Simulation summary

## Ti2Zn3In3 [Pmmm]
r2SCAN results
interband ε_2 at 0.5 eV: 11
interband ε_2 at 0.75 eV: 11
interband ε_2 at 1 eV: 14
interband ε_2 at 1.25 eV: 17
interband ε_2 at 1.5 eV: 22
interband ε_2 at 2 eV: 22

## ScZr3Ti2 [P-62m]
r2SCAN results
interband ε_2 at 0.5 eV: 47
interband ε_2 at 0.75 eV: 66
interband ε_2 at 1 eV: 52
interband ε_2 at 1.25 eV: 38
interband ε_2 at 1.5 eV: 34
interband ε_2 at 2 eV: 26